Compound & Symmetry & Theory & Magnetic moment [μB per atom] \\
\hline
SnW$_2$O$_7$ & P2/c, no. 13 & hybrid DFT (HSE06) & 0.0 \\
GeMoO5 & Pnma & r²SCAN+rVV10 & 0.0 \\
Mn4Si3 & P2/m & DFT (r2SCAN) & 1.5 \\
VMo & Pm$\bar{3}$m, no. 221 & DFT (r2SCAN) & 0.0 \\
V$_2$Mn$_4$Si$_5$ & Ibam, no. 72 & DFT (r2SCAN) & 0.0 \\
Ni$_7$Mn$_{23}$O$_{40}$ & C2, no. 5 & r²SCAN+U & 1.2 \\
indium(I) iodide (InI) & Cmcm, no. 63 & DFT (r2SCAN) & 0.0 \\
AuGa$_3$O$_6$ & P2/m, no. 10 & r²SCAN+rVV10 & 0.0 \\